reaction Ru(cyclo[C(CHCH3)CHCHCHCH])* → Ru* + cyclo[C(CHCH3)CHCHCHCH]* on Ru/Si-terminated CsCl-type RuSi(110) precovered with 12.3 Si per nm², periodic surface cell of 0.97 square nanometres
functional: RPBE//rev-vdW-DF2
remark: this method puts whole depositions too far uphill; the surface itself rearranges
energy change of the surface reaction, each species adsorbed on its own: 0.03 eV

reaction Ru(tmm)(CO)3* → Ru(CH2C(CH)CH2)(CO)3* + H* on Al/Ru-terminated RuAl(110), tmm: trimethylenemethane
functional: RPBE//rev-vdW-DF2
remark: this method puts whole depositions too far uphill; a pose with a barely broken bond is lower; a ligand is bound by another atom than usual
energy change of the surface reaction, each species adsorbed on its own: -0.95 eV

organosilica glass (SiCOH) with equimolar CH3 and Si (model composition Si22C22O33H66), reaction Si-O + H2S → Si-SH + H-O of one molecule with one Si-O bond, attack on Si bonded to 3 O and 1 C, cleaving one typical 1.63 Å bond to O that bridges 2 Si at 133°
functional: r2SCAN+rVV10
remark: this method missed its lab check on reaction energies; the glass is a bond-switching model
energy of reaction from the separated gas molecule and glass, negative when energetically favored: 0.80 eV

reaction Ni(tmeda)Cl2* → Ni(CH3N(CH2)CH2CH2N(CH3)CH3)Cl2* + H* on Al-terminated NiAl(100), tmeda: tetramethylethylenediamine
functional: RPBE//rev-vdW-DF2
remark: this method puts whole depositions too far uphill; may be bound too weakly, as this method favours another spin
energy change of the surface reaction, each species adsorbed on its own: -0.69 eV

ZrBr4* + AlH2* → AlH2Br* + ZrBr3* over Al-terminated ZrAl3(110) in the D0_23 structure
functional: optB88-vdW//rev-vdW-DF2
remark: this method puts whole depositions too far uphill
energy change of the surface reaction, each species adsorbed on its own: 0.21 eV

pristine amorphous Al2O3 surface, ligand transfer O* + NbF5 → O-NbF4* + F*, which hands F to a top Al atom (originally bonded to 3 O), in-plane supercell area: 1.11 nm2
functional: r2SCAN+rVV10
remark: not checked against measurements; one patch of a glass that a learned potential made; the ligand ends on another atom
E_rxn at the lowest-energy site found, separated reactants → product: -3.70 eV

elementary step CH3CH2I* + * → CH2CH2I* + H* on Pt(111)
functional: rev-vdW-DF2
remark: not checked against measurements
energy change of the surface reaction, each species adsorbed on its own: -0.05 eV

CH3C(CH3)NC(CH2)NCH(CH2)CH2(ads) → CH3C(CH2)NC(CH2)NCH(CH2)CH2(ads) + H(ads) on NiSi(010) (Ni/Si termination, b < a < c)
functional: rev-vdW-DF2
remark: not checked against measurements
energy change of the surface reaction, each species adsorbed on its own: -0.70 eV

reaction TiCpCl* → TiCl* + (Cp)* on Si/Ti-terminated Ti5Si3(0001)
functional: RPBE//rev-vdW-DF2
remark: this method puts whole depositions too far uphill; the program warned about an electronic state
energy change of the surface reaction, each species adsorbed on its own: 0.18 eV

Ta(110) clean surface, reaction SiCl4 → SiCl3* + Cl* (dissociative adsorption), 1.23 nm² simulation cell
functional: rev-vdW-DF2//r2SCAN+rVV10
remark: not checked against measurements; other bonds change too
reaction energy from separated reactants to product: -6.49 eV

the reaction CCHCHCO* → CCHCHC* + O* on Ir(100)
functional: optB88-vdW//rev-vdW-DF2
remark: not checked against measurements
energy change of the surface reaction, each species adsorbed on its own: 0.21 eV

otherwise clean GaN(10-10) surface, reaction H2O(g) + C2H5* → OH* + C2H6(g) (exchange with a surface group; the molecule's H atom bonds to the surface group's C atom, and the rest of the molecule stays on the surface) at a surface Ga atom, neighbouring N atom carrying H, lateral cell area 1.32 nm²
functional: r2SCAN+rVV10
remark: not checked against measurements
E(separated products) − E(separated reactants): -0.76 eV